Simulation summary

| Crystal | Method | Remark | Result |
|---|---|---|---|
| pyrochlore Gd2Ti2O7(110)/cubic Lu2Ti2O7(110) | r2SCAN+rVV10 | - | work per unit area to separate the interface into two free surfaces 2.66 J m-2; shortest nearest-neighbour distance across the interface 1.93 Å; interface dipole potential step ΔV -0.35 eV |
| Sc3Si5/Si(100) interface, with N segregation | r2SCAN with HSE06 band edges | this method failed its lab check | Φ_Bn 0.09 eV; Φ_Bp 1.03 eV |
| Be3Ni on a HfSiO4 substrate | r2SCAN with HSE06 band edges | a learned potential made the glass; doubtful | Φ_Bp 4.74 eV |
| P213 CoSi(100) on Amm2 BaTiO3(100) | r2SCAN+rVV10 | - | shortest nearest-neighbour distance across the interface 1.70 Å; interface dipole potential step ΔV 0.34 eV |
| Fm-3m Fe3Al(111) on Fm-3m AcH2(111) | r2SCAN+rVV10 | - | work per unit area to separate the interface into two free surfaces 2.64 J m-2; shortest nearest-neighbour distance across the interface 1.72 Å; Φ(Fe3Al) − Φ(AcH2) 1.50 eV |
| Cr3Ge/4H-SiC(000-1) interface | r2SCAN with HSE06 band edges | this method failed its lab check | Φ_Bn 1.18 eV; Φ_Bp 1.96 eV |
| Ba0.5Sr0.5TiO3/SrHf0.5Sn0.5O3, (001) orientation, at the in-plane lattice constant of LaScO3 | a dielectric-dependent hybrid + SOC | - | band offset VBM(Ba0.5Sr0.5TiO3) − VBM(SrHf0.5Sn0.5O3) 1.099 eV; theoretical band gap of Ba0.5Sr0.5TiO3 3.129 eV; theoretical band gap of SrHf0.5Sn0.5O3 6.797 eV |
| ZrMo2/F-terminated diamond(111) interface | r2SCAN with HSE06 band edges | this method failed its lab check | Φ_Bn 0.27 eV; Φ_Bp 5.03 eV |